Calculated properties

formula  symmetry  case  functional  remark  result  observed
B1 InP  -  -  DFT-PBEsol  -  DOS within ~0.2 eV of E_F 0.528 states/eV per atom; Fermi-surface average of v_F 7.352 10⁵ m/s  -
N5 Nb1 Zr4  R-3m, rhombohedral  -  DFT-PBE  -  DOS within ~0.2 eV of E_F 0.364 states/eV per atom  -
La2 Mo1 N2 O2  P-6m2, hexagonal  -  DFT-PBE  -  DOS within ~0.2 eV of E_F 0.219 states/eV per atom; largest on-site spin moment 0.625 μ_B  -
NiCu3  Cmmm  at 4.5 GPa  DFT-r2SCAN  -  DOS within ~0.2 eV of E_F 0.471 states/eV per atom; Fermi-surface average of v_F 5.890 10⁵ m/s  -
Cu3Au-type MnPt3  -  -  r2SCAN+rVV10  doubtful  DOS within ~0.2 eV of E_F 0.669 states/eV per atom; Fermi-surface average of v_F 4.748 10⁵ m/s  -
C1 Hf1 N1 Ti1  P4/mmm, tetragonal  +0.5% biaxial strain in the (001) plane  DFT-PBE  -  DOS within ~0.2 eV of E_F 0.294 states/eV per atom; Fermi-surface average of v_F 6.676 10⁵ m/s; strain energy 1.038 meV/atom; average of the two in-plane principal stresses (tension taken as positive) 3.121 GPa  -
Ga1 I1 Sb1  P-3m1, trigonal  on the lattice of GaBiI  PBE+D3(BJ)  doubtful  DOS within ~0.2 eV of E_F 0.402 states/eV per atom  -
Ba2 Bi1 Nb1 O6  P4/mmm, tetragonal  -  DFT-PBEsol  -  DOS within ~0.2 eV of E_F 0.125 states/eV per atom  -
Fe1 Na1 O2  R-3m, rhombohedral  +0.8% uniaxial strain along [0001]  DFT-PBEsol  -  DOS within ~0.2 eV of E_F 0.806 states/eV per atom; Fermi-surface average of v_F 0.506 10⁵ m/s; near-E_F spin polarization -100 %; largest on-site spin moment 0.936 μ_B  unstrained Fe1 Na1 O2 (β, Pna21): ordered moment 4.2 μB (for Fe, 290 K)
fluorite-type CoSi2  Fm-3m  -  optB88-vdW  -  DOS within ~0.2 eV of E_F 0.356 states/eV per atom; Fermi-surface average of v_F 7.284 10⁵ m/s  -
I1 Nb1 P1  P3m1, trigonal  -  DFT (LDA)  -  DOS within ~0.2 eV of E_F 1.003 states/eV per atom; Fermi-surface average of v_F 3.005 10⁵ m/s  -
Nb1 S1 Se1  -  isolated sheet  DFT-PBE  -  DOS within ~0.2 eV of E_F 0.895 states/eV per atom  -
C1 Cr2 N1 Nb2  P4mm, tetragonal  -2.25% biaxial strain in the (001) plane  SCAN  -  DOS within ~0.2 eV of E_F 0.332 states/eV per atom  -
Pt3Se4Te2  C2/m  -  r2SCAN+rVV10  -  DOS within ~0.2 eV of E_F 0.247 states/eV per atom  -
CsCl-type CoTi  -  -  DFT (LDA)  -  DOS within ~0.2 eV of E_F 1.405 states/eV per atom; Fermi-surface average of v_F 3.139 10⁵ m/s; largest on-site spin moment 0.001 μ_B  -
Y2Ni2O3S3  P-4m2  -  DFT-PBEsol  -  DOS within ~0.2 eV of E_F 0.330 states/eV per atom  -
Fe5 Ni1  Cmmm, orthorhombic  -  optB88-vdW  -  DOS within ~0.2 eV of E_F 0.954 states/eV per atom; near-E_F spin polarization -51.40 %; largest on-site spin moment 2.578 μ_B  -
Ir2 Sr1  Fd-3m, cubic  -  SCAN  -  DOS within ~0.2 eV of E_F 1.070 states/eV per atom  -
PdNi2  Immm  +0.75% uniaxial strain along [001]  AM05  -  DOS within ~0.2 eV of E_F 1.757 states/eV per atom; Fermi-surface average of v_F 2.245 10⁵ m/s; near-E_F spin polarization -82.40 %; largest on-site spin moment 0.749 μ_B  -
Nb1 S4 V1  -  isolated sheet, +1% uniaxial strain along a shortest lattice vector  WC  -  DOS within ~0.2 eV of E_F 0.564 states/eV per atom; near-E_F spin polarization -30.24 %; largest on-site spin moment 0.881 μ_B  -
Nb1 Se3 Te1 Ti1  P3m1, trigonal  +1.5% biaxial strain in the (0001) plane  LDA (VWN)  -  DOS within ~0.2 eV of E_F 0.880 states/eV per atom  -
C1 N1 Ta1 W1  R3m, rhombohedral  -  DFT-PBEsol  -  DOS within ~0.2 eV of E_F 0.317 states/eV per atom; Fermi-surface average of v_F 6.744 10⁵ m/s  -
Cl6 Cs1 Li2 Na1  P4/mmm, tetragonal  at 4.5 GPa  DFT-PBEsol  -  DOS within ~0.2 eV of E_F 1.250 states/eV per atom  -
TiAl3O6  R3  +2.25% biaxial strain in the (0001) plane, other dimensions held  DFT-PBEsol  -  DOS within ~0.2 eV of E_F 0.507 states/eV per atom; near-E_F spin polarization 100 %; largest on-site spin moment 0.775 μ_B; strain energy 15.63 meV/atom; average of the two in-plane principal stresses (tension taken as positive) 12.03 GPa  -